Calculated properties

- SiH3(NEt2) adsorbed on fluorinated α-Al2O3(0001), with 15.3 bridging F per nm², molecular adsorption, coverage 0.73 nm⁻²: r2SCAN+rVV10 shortest nonbonded distance from H of the adsorbed species to F of the substrate surface 2.55 angstrom, largest change in d(Si–N) from the free to the adsorbed molecule 0.011 angstrom
- CH4 adsorbed on fluorinated anatase TiO2(101), with 5.2 terminal F and 5.2 bridging F per nm², molecular adsorption, coverage 0.86 nm⁻²: r2SCAN+rVV10 shortest nonbonded distance from H of the adsorbed species to F of the substrate surface 2.54 angstrom, largest change in d(C–H) from the free to the adsorbed molecule 0.001 angstrom